[DFT (r2SCAN)] Ni3AuCu2Sn2 in Amm2: longest Cu bond length in the first coordination shell = 3.112 angstrom
[DFT (r2SCAN)] La2Cu2Au3 in C2/m, P = 3 GPa: longest Cu bond length in the first coordination shell = 3.453 angstrom, volume strain εV = -3.036 %
[DFT (r2SCAN)] SrCaPd2CuGe3 in P1, -1% uniaxial strain parallel to [001]: longest Cu bond length in the first coordination shell = 2.401 angstrom, mean transverse strain ε_trans = 0.480 %
[DFT (r2SCAN)] Co2Ni2Cu3 in Imm2: longest Cu bond length in the first coordination shell = 2.531 angstrom